DFT results

Task: estimate the r2SCAN+rVV10 result for Gd-doped wurtzite Al₀.₇₅Sc₀.₂₅N with Gd on 4.17% of cation sites (stress-free, single Al₃₄Sc₁₂Gd₂N₄₈ special quasirandom structure, collective polarization reversal through the hexagonal-BN-like intermediate).
Answer: spontaneous polarization (half the charge switched along c) 114.2 μC/cm², mean travel of the anions relative to the cations 1.096 Å and effective charge of an anion over its travel -2.99 e